First-principles data

Sn2OBrF (C2/m) by rev-vdW-DF2 -> enthalpy of formation -1.46 eV/atom
Bi2SnSe4 (R-3m) by r2SCAN+rVV10 -> enthalpy of formation -0.44 eV/atom